compound & space group & case & functional & remark & result \\
\hline
NiZrGeAs & #129 & Co_Ni defect, on 1 of 8 sublattice sites & r2SCAN+rVV10 & - & near-Fermi-level density of states (DOS, window half-width ≈ 0.4 eV) 0.454 states/eV per atom; spin polarisation in the vicinity of the Fermi level -22.05 %; cell spin magnetic moment 3.697 μ_B; largest local spin magnetic moment μ_spin 1.470 μ_B \\
Zr2Sn & #129 & (100) surface plane, film 10.2 angstroms in thickness & SCAN+rVV10 & doubtful: it includes the strain energy of another functional's geometry & surface energy γ 2.01 J/m2 \\
ordered Sn0.5Ge0.5SSe & #8 & two-dimensional (2D) nanosheet, 4 monolayers & HSE06+D3 & - & energy of cleavage 0.24 J/m2 \\
La2YGa6 & #166 & - & GGA-PBEsol & - & longitudinal wave velocity of the polycrystalline aggregate 4.812 km/s; S-wave velocity of the polycrystalline material 2.930 km/s; θ_D from the mean sound velocity 343.1 K \\